DFT results

At the OFR2 level, the Ga_B defect in Nb5BSi3 in P6_3/mcm (1 in every 4 substituted) (remark: doubtful: it includes the strain energy of another functional's geometry) shows a substitution energy of 2.00 eV.
According to DFT (PBEsol), RhAu3Cu4 in C2/m (remark: doubtful: it relaxed to a cell whose proportions differ from the given one's by over 8%; without LO-TO splitting) has a top optical phonon of 224 cm⁻¹.
At the PET-OMAD-S (machine-learned potential) level, PdPt5B4 in C2 shows a shear modulus (Hill average) of 81.22 GPa, a Young's modulus (Hill average) of 219.6 GPa, a highest zone-centre vibration of the computed cell of 595.6 cm⁻¹, an energy of mixing from Pt3B2 and Pd3B2 in the R-3c structure of -7.286 meV/atom, a Poisson's ratio (Hill average) of 0.352 and a longitudinal speed of sound in a polycrystal of 4.787 km/s.
At the DFT (r2SCAN) level, the Bi_Zr defect (site 1 of 2) in Zr2TiSiO8 in Cmm2 (1 in every 8 substituted) shows a calculated widest gap near the Fermi level of 1.338 eV and a calculated gap between filled and empty levels of 0.221 eV.